Simulation summary

Calculations on a freestanding (001)-oriented antipolar Pbca HfO2 thin film with a thickness of 6 cation layers (orientation given for a 10.0 × 5.2 × 5.0 Å bulk cell, each surface carrying 5 adsorbed H2O per 52 Å²) with r²SCAN+rVV10 (remark: not checked against measurements) yield a mean metal–ligand bond length of surface OH species attached to 2 metal centres of 2.16 Å, an average Bader charge per surface OH group with 2 cation neighbors of -0.69 e, a mean Bader charge of surface H2O species with no bonded cation neighbors of -0.01 e, a mean d(M–H2O) for surface H2O bonded to 1 cation of 2.33 Å and an average Bader charge of surface H2O bonded to 1 cation of 0.02 e.

Calculations on the reaction 1/2 [RhCl(PF3)2]2(g) → Rh(s) + 2 PF3(g) + 1/2 Cl2(g) with ωB97M(2) with measured sublimation enthalpies (remark: the same calculation in ωB97M-V missed its lab check) yield a ΔH(298 K) of reaction of 2.08 eV.